Computed values

compound & symmetry & functional & result \\
\hline
Al3 Co2 Ir1 & #123 & MACE-MPA-0 (machine-learned potential) & formation energy -0.72 eV per atom \\
Au1 Cu1 Rh8 & #83 & PET-MAD-S 1.6 (machine-learned potential) & Hill shear modulus 104.9 GPa; VRH Young's modulus 272.1 GPa; max. Γ phonon freq. (computed cell) 222.7 cm⁻¹; alloy formation enthalpy from the I4/m parent compounds Rh$_4$Cu and Rh$_4$Au 0.236 meV per atom; ν$_H$ 0.296; aggregate compressional wave velocity V$_P$ 5.298 km s⁻¹ \\